DFT results

| crystal | space group | system | theory | remark | result |
|---|---|---|---|---|---|
| ferroelectric orthorhombic HfO₂ | - | Mg(Hf)-Mg(Hf) associate, charge -1, spin 1/2, about C1 symmetry, nucleus: Hf with 7 O at 2.04 to 2.50 Å, 3.25 Å from the atom with the most spin | PBEsol on HSE06 geometries | this charge is never the stable one; the electron may be partly the host's own; the isotropic part lacks core polarization | isotropic ¹⁷⁷Hf hyperfine coupling a -1.54 MHz; axial ¹⁷⁷Hf hyperfine coupling b (A∥ = a + 2b) 2.28 MHz |
| Hf₀.₅Zr₀.₅O₂:(Al,P) in the polar Pca2₁ phase, on 3.12% and 3.12% of cation sites respectively | - | σ = 0, Hf₁₅Zr₁₅AlPO₆₄ SQS (one configuration), homogeneous P reversal through Pbcm, O anions traversing the metal planes | r²SCAN+rVV10 | - | mean travel of the anions relative to the cations 0.796 Å; effective charge of an anion over its travel -2.01 e |
| bare W(110) slab | - | surface W atom (bonded to 10 W, and to Mo of the adsorbate; level with the adsorbate-free surface's top heavy atom) beside reacted Mo(NtBu)2(NMe2)2 (split into C10H24MoN3 (on W) and C2H6N (on W)), 0.67 nm⁻² coverage | RPBE ΔSCF on r²SCAN+rVV10 geometries | its lab check passed, but had no case like this; other products may be lower | core-level W 4f7/2 binding energy (from the Fermi level, calibrated to one measured line) 31.08 eV; core-level W 4f7/2 binding-energy shift (relative to the substrate's own line) -0.31 eV |
| loss of one H atom from adsorbed CH₃OH to the Mo(321) surface, leaving CH₃O* and H*, at a CH₂CHCH₂ precoverage of 2.7 per nm² | - | 1.11 nm² surface supercell | optB88-vdW//rev-vdW-DF2 | the same calculation in rev-vdW-DF2 missed its lab check on clean surfaces' barriers | activation barrier from the adsorbed reactant 0.11 eV; energy of the transition state less that on the clean surface, both relative to the gas 0.07 eV |
| cubic Al | Fm3̄m, cubic | random substitution of aluminum by indium, 25.0 defects per 100 lattice sites | LDA on PBEsol geometries | a cell changed shape, which a film might not allow | density of states at the Fermi level 0.45 states/(eV atom) |
| α-cristobalite SiO2(101) with 4.9 single silanols per nm² | - | band of the Si-O stretch of O bonded to Hf and Si (mixed with the Hf-O stretch of O bonded to Hf and Si; one mode per cell) at the reacting site before the step O-HfCl3* + H2Se → O-HfCl2(SeH)* + HCl (earlier: HfCl4 binds at O-H and loses Cl as HCl), 1.6 nm² cell | rev-vdW-DF2 | not checked against measurements | infrared intensity (per cell, field normal to the surface) 330 km/mol |
| In-Ga-Zn oxide (amorphous, 2:1:3 metal atomic ratio) | - | Zn atom (with a share of the trapped electrons; neighbours O at 2.01, 2.05 and 2.09 Å; nearest metal In at 2.77 Å; 3.52 Å from the defect) at interstitial H (charge -1; as a hydroxyl; nearest metals Zn at 2.5 Å, In at 2.5 Å, Zn at 2.5 Å, Zn at 2.6 Å and In at 2.7 Å) | LAK on r²SCAN geometries | such values missed their lab check; a learned potential made the glass; it may ionize in a larger cell; metals trap two of the electrons, and in HSE06 such forms are almost never as stable as charge +1 | quadrupole coupling C_Q of ⁶⁷Zn 9.1 MHz; field-gradient asymmetry η 0.61 |
| interstitial F in amorphous Ga-Zn oxide (Ga:Zn = 2:1) | - | mean over sites | HSE06 (relaxed in HSE06) | a learned potential made the glass; not checked against measurements; a lower hop is often missed; one hop doesn't show how mobile it is | lowest single-hop barrier (charge -1, F moves to another place) 0.72 eV |